Computed values

Task: estimate the r²SCAN result for the (110) face of InLaMgSr [#99] (13.9 Å slab).
Answer: electronic density of states near the Fermi level (within about 0.2 eV) 0.839 states/eV per atom